When C$_4$H$_2$N$_{10}$O$_7$ (Pc) is calculated with SOGGA11, the directional harmonic mean hole mass ⟨1/m$_h$*⟩⁻¹ is 3.774 m₀. When CdAs$_2$ (Pna2$_1$) is calculated with DFT-HSE06 (remark: doubtful), the directional harmonic mean hole mass ⟨1/m$_h$*⟩⁻¹ is 0.594 m₀. When CdAs2 (tetragonal, I4122) is measured, the hole mass is 0.094 m_e (single crystal, longitudinal, cyclotron resonance). We ran DFT-PBEsol on FeLuSrBaO$_6$ (F$\bar{4}$3m) (remark: doubtful: the gap is so narrow that the bands may be inverted) and found that its directional harmonic mean hole mass ⟨1/m$_h$*⟩⁻¹ is 1.519 m₀. When Na2ZnSnSe4 (I-42m) (at 2 GPa) is calculated with revTPSS, the directional harmonic mean hole mass ⟨1/m$_h$*⟩⁻¹ is 0.569 m₀. We ran HSE06+D3 on C$_{18}$H$_8$N$_4$O$_2$ (C2/m) (under 1 GPa) (remark: doubtful) and found that its directional harmonic mean hole mass ⟨1/m$_h$*⟩⁻¹ is 1.729 m₀. We ran r2SCAN+D3(BJ) on SnZrS$_2$Se$_2$ (P3m1) and found that its directional harmonic mean hole mass ⟨1/m$_h$*⟩⁻¹ is 0.346 m₀. When double perovskite ScNaCs$_2$Cl$_6$ is calculated with mTASK (remark: doubtful), the directional harmonic mean hole mass ⟨1/m$_h$*⟩⁻¹ is 2.044 m₀. When C$_{18}$H$_{18}$Cl$_2$N$_2$O$_2$ (P$\bar{1}$) ((010) biaxial strain, ε$_∥$ = -3%, ε$_⊥$ = 0) is calculated with r2SCAN+D3(BJ), the directional harmonic mean hole mass ⟨1/m$_h$*⟩⁻¹ is 2.635 m₀, the strain energy per atom is 1.728 meV atom⁻¹ and the avg. in-plane stress (+ = tension) is -1.093 GPa. When YSrBaSbO$_6$ (I$\bar{4}$) is calculated with DFT-PBEsol (remark: doubtful), the directional harmonic mean hole mass ⟨1/m$_h$*⟩⁻¹ is 2.731 m₀. When AlGeTaO6 (P42nm) is calculated with DFT-PBEsol, the directional harmonic mean hole mass ⟨1/m$_h$*⟩⁻¹ is 1.620 m₀. When CsPbSiO3F (P-6m2) is calculated with DFT-r2SCAN, the directional harmonic mean hole mass ⟨1/m$_h$*⟩⁻¹ is 0.815 m₀. We ran rVV10 on C6H4ClN3 (P-1) (at 0.5 GPa) (remark: doubtful) and found that its directional harmonic mean hole mass ⟨1/m$_h$*⟩⁻¹ is 4.273 m₀.